Calculated properties

Q: What does PBE+D3(BJ) give for monoclinic SnSSe (#12) (remark: doubtful)?
A: The hole mass (harmonic mean over directions) is 0.879 m_e.

Q: What does r2SCAN give for a (010) slab of orthorhombic ZnAsS (#62) (3.7 Å slab)?
A: The ionization potential is 5.19 eV.

Q: What does r2SCAN give for the (010) surface of TaW3Ag (Cm) (6.8 Å film)?
A: The density of states within about 0.2 eV of the Fermi level is 0.765 states/eV per atom.

Task: estimate the PBE result for a (010) slab of monoclinic GaInPAs (#8) (8.2 Å slab).
Answer: surface energy 0.42 J/m²

Q: What does rev-vdW-DF2 give for a freestanding sheet of hexagonal BN (#187) (4 layers thick)?
A: The mean electron effective mass is 0.53 electron masses.

Q: What does PBEsol give for a freestanding sheet of Sn4S5Se3?
A: The lattice constant a is 3.703 Å, the lattice constant b is 12.79 Å, the mean distance to the nearest neighbour is 2.600 Å, the height between the outermost atoms is 3.379 Å and the mean distance from Sn to its 6 nearest neighbours is 2.620 Å.

Task: estimate the r²SCAN+D3(BJ) result for a freestanding sheet of monoclinic GaAlIn2Se2Te2 (#6) (1 ML) (remark: doubtful).
Answer: ionization potential 5.97 eV

Task: estimate the PBE+D3(BJ) result for a neutral native Ga interstitial (Ga_i) in hexagonal Ga2TeS (#187) (+1.5% biaxial epitaxial strain on (0001) (ordered-phase indexing), 32-atom simulation cell, elemental phases as reference).
Answer: formation energy 1.02 eV

Q: What does PBEsol give for a (11-20) slab of hexagonal molybdenum nitride (MoN) (#194) (4.2 Å slab)?
A: The mean distance to the nearest neighbour is 2.057 Å, the distance between the film's outermost nuclei is 2.703 Å and the shortest distance between two atoms is 2.031 Å.

Task: estimate the PBE+D3(BJ) result for trigonal WNbS2Te2 (#156) (remark: doubtful).
Answer: density of states within about 0.4 eV of the Fermi level 0.460 states/eV per atom

Task: estimate the PBEsol0 result for orthorhombic yttrium scandium indium nitride (YSc2In2N5) (#44).
Answer: calculated smallest direct gap 2.695 eV

Q: What does LDA give for a freestanding sheet of Hf4Se5S3?
A: The electron affinity is 5.34 eV.

Q: What does PBE give for a neutral Nb-on-Mo antisite in NbMoCN (P3m1) (36-atom cell)?
A: The density of states within about 0.4 eV of the Fermi level is 0.345 states/eV per atom.

Q: What does PBEsol+D3 give for Pb substituting for Sb (site 2 of 2) in a sheet of Bi2Sb2SeSTe4 (1 in 4) (remark: doubtful: it includes the strain energy of another functional's geometry)?
A: The substitution energy is 0.07 eV.

Q: What does PET-OMAD-S (machine-learned potential) give for RhCuAl4 (I422) (remark: without LO-TO splitting)?
A: The highest zone-center phonon frequency is 345 cm⁻¹.

Task: estimate the PBEsol result for a (001) slab of cubic Ni (#225) (13.9 Å slab).
Answer: density of states within about 0.2 eV of the Fermi level 1.689 states/eV per atom, spin polarisation near the Fermi level -79.84 % and largest spin moment on one atom 0.708 μB